Calculations on SiH₃SiH₂ adsorbed on Rh(211) precovered with 1.7 hfac per nm² (1.78 nm² cell, hfac: hexafluoroacetylacetonate) with rev-vdW-DF2 (remark: the layer rearranges into a higher form than its reference, and a lower one may exist; an adsorbate has partly split; an adsorbed state may be short-lived; the layer has a lower arrangement that the search missed; the search may have missed a lower arrangement of the layer) yield a net Bader charge of the adsorbate of 1.02 e, a change in work function due to adsorption of -0.12 eV and a maximum harmonic vibrational wavenumber of the adsorbate of 2158 cm-1.
With r2SCAN + transition-state theory with a kT/h prefactor, we obtain for a Si dangling bond (backed by three Si, a centre of the Pb family) near the interface of SiO₂/Si(001) (0.9 Å into the Si from interface 1, total charge 0, reaction: Si-F + H2O → Si-OH + HF) (remark: one path at one site in one model; the reactants have a lower arrangement; not checked against measurements) a decadic logarithm of the forward rate constant in 1/s, corrected for zero-point energy, at 125 °C of 2.9 and a decadic logarithm of the forward rate constant in 1/s, corrected for zero-point energy, at 400 °C of 7.2.
With binary-encounter-Bethe (BEB) theory on G0W0 levels//ωB97X-D3(BJ), we obtain for gaseous IrO(OH)2 (name: dihydroxooxoiridium) (remark: not checked against measurements) a rate coefficient for ionization by electron impact (Maxwell–Boltzmann distribution, k_BT_e = 2 eV) of 2.7e-16 m³/s, a rate coefficient for ionization by electron impact (Maxwell–Boltzmann distribution, k_BT_e = 3 eV) of 2.2e-15 m³/s, a rate coefficient for ionization by electron impact (Maxwell–Boltzmann distribution, k_BT_e = 5 eV) of 1.4e-14 m³/s and a rate coefficient for ionization by electron impact (Maxwell–Boltzmann distribution, k_BT_e = 10 eV) of 7.4e-14 m³/s.
With HSE06 on r2SCAN+rVV10 geometries, we obtain for Y-doped polar orthorhombic HfO₂ (Pca2₁) with Y on 6.25% of cation sites and charge-compensating vacancies on 1.56% of O sites (biaxially strained (-1%) (001) film, single Hf₃₀Y₂O₆₃ SQS, coherent polarization reversal through the tetragonal structure) a calculated band gap (at the transition state) of 5.38 eV.